DFT results

At the r2SCAN+rVV10 level, a free-standing slab model of the anatase (I41/amd) TiO2 (100) surface containing 8 cation layers (bare) (remark: not checked against measurements) shows a longitudinal surface stress along the 3.77 Å edge of the surface cell (negative if compressive) of 2.41 N/m, a surface stress ⊥ 3.77 Å cell edge (+ tensile, − compressive) of 1.10 N/m and a magnitude of the surface shear stress along the 3.77 Å cell edge of 0.00 N/m.